Li₇CuO₁₁ in Cm was studied in DFT (PBE), where its magnetic moment per atom equals 0.05 Bohr magnetons per atom. Within r2SCAN meta-GGA, BeNa₂K₂P₂ in R3̄m is found to have a computed smallest valence-to-conduction band separation at the same k-point of 1.77 eV. Within DFT (PBE), Sn₅Ni₆Nb₄ in I4̄ is found to have a formation energy from the elements of -0.20 eV atom⁻¹. Nb4NiB5 in Cmcm was studied in DFT (PBE), where its mass density equals 7.48 g/cm3, its ΔE vs. competing phases equals 4 meV per atom, its atomization energy per atom equals 7.13 eV atom⁻¹ and its electronic density of states at the Fermi level N(EF) equals 0.35 per eV per atom. Within r2SCAN meta-GGA, Fe₄Na₃As₄ in P4mm is found to have a largest site-resolved magnetic moment of 2.92 μB, a magnetic polarization J of 0.00 T, a magnitude of the spin polarisation P at the Fermi energy of 0.0 % and an energy advantage of parallel spin alignment over the best alternative arrangement of -234 meV per magnetic atom. Measurements on NaClO4 (orthorhombic, Cmcm) find a density of 2.5 g/cm³ (single crystal). Within PBE0, NaClO4 in P-43m is found to have a computed smallest valence-to-conduction band separation at the same k-point of 8.48 eV and a mass density of 2.42 g/cm3. Within HSE06 hybrid DFT, CaSnSiO5 in P-1 is found to have a computed smallest valence-to-conduction band separation at the same k-point of 5.41 eV. La(CN2)F in Cmcm was studied in HSE06 hybrid DFT, where its computed bandgap equals 3.98 eV. Within HSE06 hybrid DFT, MoTaMn₂O₆ in R3 is found to have a magnetic moment per atom of 0.70 Bohr magnetons per atom. Ca₂GeSiN₄ in Cm was studied in r²SCANh, where its computed smallest valence-to-conduction band separation at the same k-point equals 3.12 eV and its mass density equals 3.76 g/cm3. Within a learned potential, on a structure that the potential relaxed and DFT didn't, Sc₃Nd₅O₁₂ in Pna2₁ is found to have a volume after relaxation with a machine-learning interatomic potential instead of DFT of 13.47 Å3/atom, a MLIP formation energy (MLIP-relaxed structure, no DFT relaxation) of -3.806 eV atom⁻¹ and a MLIP energy above competing phases (MLIP-relaxed structure, no DFT relaxation) of 50 meV per atom. LiYPtSn in F-43m was studied in DFT (PBE), where its mean atomic volume equals 19.1 Å3/atom.